| crystal | case | method | remark | quadrupole coupling C_Q of ⁶⁷Zn [MHz] |
|---|---|---|---|---|
| amorphous InGaZnO4 generated with a cooling rate of 270 K/ps | Zn atom (bonded to 4 O; 3.90 Å from the defect) at interstitial H (charge +1; as a hydroxyl; nearest metals Ga at 2.5 Å, Zn at 2.5 Å, Ga at 2.7 Å, Ga at 3.4 Å and In at 3.4 Å) | HSE06 on r2SCAN geometries | such values missed their lab check; a learned potential made the glass | -33.3 |